DFT results

When rhombohedral Pb3InPSe3 (#160) is calculated with rev-vdW-DF2, the theoretical band gap is 0.42 eV.
When rhombohedral RbGeH3 (#160) is calculated with GW (G0W0 from r²SCAN), the theoretical band gap is 5.15 eV.
We ran G0W0 with spin-orbit coupling on cubic K2TlAsS3 (#198) and found that its theoretical band gap is 3.65 eV.
When trigonal YAgMgCl6 (#149) is calculated with HSE, the theoretical band gap is 5.00 eV.
When trigonal Li2ThP2 (#164) is calculated with HSE06+D3, the theoretical band gap is 1.61 eV.
We ran r²SCAN on CsKV2S6 (P1) and found that its theoretical band gap is 0.98 eV.
When Na5LiO2Se (P4/mmm) is calculated with HSE, the theoretical band gap is 2.31 eV.
We ran HSE on monoclinic K2NbO3(OH) (#7) and found that its theoretical band gap is 3.89 eV.
We ran HSE on rhombohedral Li2Ge2Br3Cl3 (#146) and found that its theoretical band gap is 4.37 eV.
We ran HSE on monoclinic Li2BaZnAs2 (#14) and found that its theoretical band gap is 1.22 eV.
When orthorhombic TiNF (#74) is calculated with HSE, the theoretical band gap is 2.35 eV.
When orthorhombic ScTaO3F2 (#32) is calculated with PBE0, the theoretical band gap is 5.09 eV.
We ran HSE on LiAlO2 (Pna21) and found that its theoretical band gap is 6.89 eV.
We ran DD-r²SCANH with spin-orbit coupling on monoclinic SrZn(SCN)4 (#5) and found that its theoretical band gap is 6.06 eV.
We ran HSE on Ga2S3 (C2/c) and found that its theoretical band gap is 3.25 eV. In experiments on Ga2S3 (Cc), the band gap is 2.8 eV.
We ran HSE06+D3 on Sb2S2BrCl (Pmc21) and found that its theoretical band gap is 2.28 eV.